DFT results

According to r2SCAN, Ta3Ge in Cmcm has a bulk modulus of 208 GPa.
According to r²SCAN+rVV10, Mg$_3$H$_4$O in R-3m, rhombohedral has a bulk modulus of 35 GPa.
According to PBEsol, Ti$_7$Si$_4$N$_{13}$ in R-3m, rhombohedral has a bulk modulus of 111 GPa.
At the r2SCAN level, SnBe$_2$SiP$_4$ in P-4m2, tetragonal shows a bulk modulus of 90 GPa.
At the r²SCAN+D4 level, GeSiTe in Cmcm, orthorhombic shows a bulk modulus of 34 GPa.
At the r2SCAN level, Fe2Co7Al2B8 in Immm shows a bulk modulus of 240 GPa.
At the r2SCAN level, Be$_4$CuPd in F-43m, cubic shows a bulk modulus of 160 GPa.
According to PBEsol, GaTi$_2$C in R-3m, rhombohedral has a bulk modulus of 148 GPa.
According to PBEsol, AlYCaGe$_2$ in Pnma, orthorhombic has a bulk modulus of 73 GPa.
At the r2SCAN level, CoSc6N4 in I4/mmm shows a bulk modulus of 156 GPa.
At the LDA level, Hf$_3$ScN$_4$ in P4/nmm, tetragonal shows a bulk modulus of 284 GPa.
According to PBEsol, CoMo$_2$ in I4/mcm, tetragonal has a bulk modulus of 286 GPa.
At the r2SCAN level, CuZrHf in I4mm, tetragonal shows a bulk modulus of 120 GPa.
At the r²SCAN+rVV10 level, Ga$_4$Zn$_9$Te$_{11}$ in Pmm2, orthorhombic shows a bulk modulus of 50 GPa.
According to r²SCAN+rVV10, trigonal KGaAl2SnP4 in No. 156 has a bulk modulus of 57 GPa.
According to r2SCAN, gamma2-Al$_8$Mn$_5$ in R3m, rhombohedral has a bulk modulus of 93 GPa.
At the r²SCAN+U level, Ta$_3$FeBi$_2$O$_{12}$ in Pc, monoclinic shows a bulk modulus of 139 GPa.
At the r2SCAN level, HgMgSi$_2$As$_4$ in I-4, tetragonal shows a bulk modulus of 67 GPa.
At the r²SCAN+rVV10 level, CsMg2BiSe in Cmcm shows a bulk modulus of 22 GPa.
According to r²SCAN+rVV10, Ba2MgTaO6 in Fm-3m has a bulk modulus of 132 GPa.
At the r2SCAN level, HfIn$_3$O$_6$ in R-3, rhombohedral shows a bulk modulus of 150 GPa.
According to r²SCAN+rVV10, ZnHgCuAgI$_6$ in C2, monoclinic has a bulk modulus of 19 GPa.
According to r2SCAN, Ga$_4$MgSe$_7$ in Imm2, orthorhombic has a bulk modulus of 34 GPa.
According to r²SCAN+U, PtNiO$_3$ in P2$_1$/c, monoclinic has a bulk modulus of 218 GPa.
At the r2SCAN level, Na6NiSi2 in P-3m1 shows a bulk modulus of 17 GPa.
According to r²SCAN+rVV10, AgCuLi$_4$Sb$_2$ in I-42d, tetragonal has a bulk modulus of 55 GPa.
At the r2SCAN level, Zn$_4$Li$_2$O$_5$ in Pnnm, orthorhombic shows a bulk modulus of 124 GPa.
At the r2SCAN level, ZnBeSiO4 in R-3 shows a bulk modulus of 154 GPa.
At the r2SCAN level, Al3B8 in Fmmm shows a bulk modulus of 187 GPa.
According to r2SCAN, Bi$_2$PbBa$_4$ in I-42d, tetragonal has a bulk modulus of 25 GPa.
According to r²SCAN+rVV10, ScCuPbTe$_3$ in Cmcm, orthorhombic has a bulk modulus of 50 GPa.
According to r2SCAN, PtLaSb in F-43m, cubic has a bulk modulus of 92 GPa.